Computed values

GaIn$_5$P$_6$ (P3m1), +1.5% [0001] uniaxial strain | PET-OMat-S+D3(BJ) (machine-learned potential) | cell volume per atom: 24.9 A^3/atom
AgCuInIr (Pmmm), biaxially strained by -0.75% in the (001) plane | r2SCAN | cell volume per atom: 15.6 A^3/atom
CN$_7$Ta$_8$ (Pm), -1.5% [100] uniaxial strain | PBEsol | cell volume per atom: 12.7 A^3/atom
MgMn$_2$S$_4$ (Fd$\bar{3}$m) | LDA | cell volume per atom: 16.6 A^3/atom
Ge$_2$PbSn (R3m) | r2SCAN | cell volume per atom: 30.3 A^3/atom
ordered Cd$_{0.25}$Mg$_{0.75}$S$_{0.625}$Se$_{0.375}$ (P3m1) | PBEsol | cell volume per atom: 24.4 A^3/atom
ordered Na$_{0.5}$Li$_{0.5}$Ba$_3$N (P$\bar{6}$m2) | PBEsol | cell volume per atom: 40.4 A^3/atom
ordered Sc$_{0.5}$Ga$_{0.5}$BN$_2$ (P$\bar{4}$2m), +0.8% [110] uniaxial strain | SevenNet-0 (machine-learned potential) | cell volume per atom: 9.1 A^3/atom
InScGaAlO6 (R3) | PBE | cell volume per atom: 11.0 A^3/atom
AlIn$_5$N$_6$ (R3) | PBEsol | cell volume per atom: 14.5 A^3/atom
AuSbSn$_2$Te$_5$ (P3m1) | PBEsol | cell volume per atom: 28.7 A^3/atom
ordered W$_{0.5}$Mo$_{0.5}$C (Pmm2), -1.6% [010] uniaxial strain | PBE | cell volume per atom: 10.3 A^3/atom